Calculated properties

With r2SCAN+D4, we obtain for INNb (space group P4/nmm, No. 129) a density of 5.07 g/cm³ and a states at Fermi level of 0.57 per eV per atom.

With DFT-r2SCAN, we obtain for B4Os4Y (space group P4_2/n, No. 86) a density of 13.13 g/cm³, an energy above competing phases of -8 meV/atom, a cohesive energy of 7.25 eV/atom and a states at Fermi level of 0.77 per eV per atom.